formula	space group	method	result
NaCu2O2	Pnma	r2SCAN	proportion of oxygen p states at the valence band edge 41 %; VB-edge orbital contribution from Cu(d) 52 %
Ba4In2O5Cl4	P4/mmm	r2SCAN	proportion of oxygen p states at the valence band edge 92 %
RbNa2NiO2	I4/mmm	r2SCAN	proportion of oxygen p states at the valence band edge 30 %
NaFeO3	R-3	PBEsol	proportion of oxygen p states at the valence band edge 73 %
TlAgV2O6	C2/c	r2SCAN	proportion of oxygen p states at the valence band edge 26 %; VB-edge orbital contribution from Ag(d) 62 %
Mn5O8	C2/m	r2SCAN	proportion of oxygen p states at the valence band edge 37 %
SrZnOSe	P63mc	r2SCAN	proportion of oxygen p states at the valence band edge 11 %
Li2Sr6Cr2ON8	P-1	r2SCAN	proportion of oxygen p states at the valence band edge 3 %
Pb2OI2	P2_1/m	r2SCAN+rVV10	proportion of oxygen p states at the valence band edge 63 %
AgPb4O4Cl	P4/n	r2SCAN+rVV10	proportion of oxygen p states at the valence band edge 57 %
Na5Ni3O8	C2/m	r2SCAN	proportion of oxygen p states at the valence band edge 64 %
Ra2InO3Cl	P4/nmm	r2SCAN	proportion of oxygen p states at the valence band edge 93 %
nickel monoxide	Fm-3m	r2SCAN	proportion of oxygen p states at the valence band edge 24 %
thorium oxysulfide	P4/nmm	r2SCAN+rVV10	proportion of oxygen p states at the valence band edge 14 %